Computed values

Q: What does r²SCAN give for a neutral B interstitial (B_i) in RbMgBO3 (P213) (24-atom simulation cell)?
A: The threshold energy for strong absorption (10 per micrometer) is 5.298 eV, the reflectance R at λ = 589 nm is 6.873 %, the index of refraction at 589 nm is 1.711, the optical extinction coefficient at a wavelength of 589 nm is 0.003, the index of refraction at 193 nm is 1.780 and the optical extinction coefficient at a wavelength of 193 nm is 0.256.

Task: estimate the r2SCAN0 result for CsRb2Au3As2 (C2/m).
Answer: threshold energy for strong absorption (10 per micrometer) 3.056 eV, reflectance R at λ = 589 nm 24.52 %, index of refraction at 589 nm 2.961, optical extinction coefficient at a wavelength of 589 nm 0.000, index of refraction at 193 nm 1.358 and optical extinction coefficient at a wavelength of 193 nm 1.592

Q: What does TASK give for PbHfO3 (R-3c)?
A: The threshold energy for strong absorption (10 per micrometer) is 4.686 eV, the reflectance R at λ = 589 nm is 14.71 %, the index of refraction at 589 nm is 2.244, the optical extinction coefficient at a wavelength of 589 nm is 0.000, the index of refraction at 193 nm is 2.995 and the optical extinction coefficient at a wavelength of 193 nm is 1.302.

Task: estimate the PBEsol result for Ga2AlIn3N6 (P1).
Answer: threshold energy for strong absorption (10 per micrometer) 2.459 eV, reflectance R at λ = 589 nm 21.44 %, index of refraction at 589 nm 2.662, optical extinction coefficient at a wavelength of 589 nm 0.377, index of refraction at 193 nm 2.292 and optical extinction coefficient at a wavelength of 193 nm 1.450

Q: What does HSE06 give for Ga2GeO5 (Pnnm)?
A: The threshold energy for strong absorption (10 per micrometer) is 5.737 eV, the reflectance R at λ = 589 nm is 7.328 %, the index of refraction at 589 nm is 1.742, the optical extinction coefficient at a wavelength of 589 nm is 0.000, the index of refraction at 193 nm is 2.020 and the optical extinction coefficient at a wavelength of 193 nm is 0.232.

Task: estimate the EV93 result for ZnSe (C222).
Answer: threshold energy for strong absorption (10 per micrometer) 3.074 eV, reflectance R at λ = 589 nm 28.13 %, index of refraction at 589 nm 3.253, optical extinction coefficient at a wavelength of 589 nm 0.135, index of refraction at 193 nm 1.748 and optical extinction coefficient at a wavelength of 193 nm 2.408
Experiment gives ZnSe (F-43m) a refractive index of 2.42 (infrared).

Q: What does B3LYP give for sinoite (Si2N2O)?
A: The threshold energy for strong absorption (10 per micrometer) is 8.562 eV, the reflectance R at λ = 589 nm is 7.184 %, the index of refraction at 589 nm is 1.732, the optical extinction coefficient at a wavelength of 589 nm is 0.000, the index of refraction at 193 nm is 1.924 and the optical extinction coefficient at a wavelength of 193 nm is 0.000.
As measured, it has a refractive index of 1.74 (sinoite, at 589 nm, least principal value).

Task: estimate the PBEsol result for Al6N5P (R3).
Answer: threshold energy for strong absorption (10 per micrometer) 3.891 eV, reflectance R at λ = 589 nm 19.42 %, index of refraction at 589 nm 2.576, optical extinction coefficient at a wavelength of 589 nm 0.000, index of refraction at 193 nm 2.979 and optical extinction coefficient at a wavelength of 193 nm 1.730